HSE06 predicts that neutral interstitial H in zirconium carbide (Zr3C2) (R-3m) (35-atom cell, C-rich) (remark: doubtful: it includes the strain energy of another functional's geometry) has a formation energy of -0.79 eV.

r²SCAN predicts that a neutral Ge vacancy (next to 1 Pd and 3 Pt) in PtPdGe4 (R-3m) (24-atom cell, from the pure elements) has a formation energy of 0.38 eV.